wurtzite GaN with Zn on 8.33% of the cation sites and O on 8.33% of the anion sites (stress-free, one quasi-random Ga44Zn4N44O4 cell, uniform polarization reversal through the layered hexagonal structure) was studied in HSE06 on r²SCAN+rVV10 geometries (remark: not checked against measurements), where its switching barrier equals 442.7 meV per formula unit.
MoH2Cp adsorbed on Mo/N-terminated β-Mo2N(001) was studied in rev-vdW-DF2, where its net Bader charge on the adsorbate equals -0.41 e, its work function change on adsorption (one adsorbate per 1.08 nm²) equals -0.31 eV and its highest harmonic wavenumber of the adsorbate equals 3157 cm-1.
H loss from AlHCl⁺ to give AlCl⁺ in the gas phase was studied in ωB97M-V//ωB97X-D3(BJ) (remark: not checked against measurements), where its dissociation energy at 0 K equals 3.31 eV.
the gas-phase reaction MoCl4 → MoCl3 + Cl was studied in a collision-limit estimate on ωB97M-V//PBE0-D3(BJ) (remark: not checked against measurements), where its log10 of an upper bound on the high-pressure rate constant in s⁻¹ (200 °C) equals -18.4, its log10 of an upper bound on the high-pressure rate constant in s⁻¹ (300 °C) equals -12.2 and its log10 of an upper bound on the high-pressure rate constant in s⁻¹ (400 °C) equals -7.9.
Within DD-PBE0 on r²SCAN geometries, an added Ag atom in a-SiO2 (ground-state site in each structural model, averaged over models) (remark: not checked against measurements; a learned potential made the glass) is found to have a transition level above valence band (+1/0) of 6.99 eV and a transition level above valence band (0/-1) of 8.35 eV.
Within B2GP-PLYP-D3(BJ)//ωB97X-D3(BJ), the gas-phase dissociative electron attachment e⁻ + VO(OiPr) → VO + OiPr⁻ (remark: not checked against measurements) is found to have a thermochemical threshold energy at 0 K of 2.31 eV.
Within HSE06 (partly with r²SCAN force constants) + T-matrix, V_O in IGZO (ZnInGaO4) [R3m, No. 160] (ordered structure, O site coordinated by 1 Zn and 3 In, neutral charge state) (remark: not checked against measurements; the real, disordered material conducts heat much less well; a lower structure may have been missed; this charge state may not be the stable one) is found to have a resonant phonon-scattering frequency of 1.6 THz.
the gas-phase reaction [Cu(OEt)]2 → 2 Cu(OEt) was studied in a collision-limit estimate on r²SCAN-D4//PBE0-D3(BJ) (remark: not checked against measurements), where its log10 of an upper bound on the high-pressure rate constant in s⁻¹ (200 °C) equals -7.3, its log10 of an upper bound on the high-pressure rate constant in s⁻¹ (300 °C) equals -2.6 and its log10 of an upper bound on the high-pressure rate constant in s⁻¹ (400 °C) equals 0.6.